crystal & symmetry & case & theory & remark & result \\
\hline
ScNiAs & F-43m & -1.5% biaxial strain in the (001) plane, other dimensions held & PBEsol & - & strain-induced change in total energy 7.457 meV atom⁻¹; mean in-plane stress σ$_∥$ (positive = tensile) -4.960 GPa \\
RbS$_2$Sc & P6$_3$/mmc, No. 194 & - & r2SCAN & without LO-TO splitting & highest Γ-point phonon frequency 372 1/cm \\
BaPb3O4 & I4mm & on the lattice of SrPb3O4 & r2SCAN & - & softest optical mode frequency at q = 0 (negative if unstable) 62.41 1/cm \\
Ge$_2$O$_8$SiSn & Immm, No. 71 & - & SevenNet-l3i5 (machine-learned potential) & - & formation enthalpy -1.79 eV per atom \\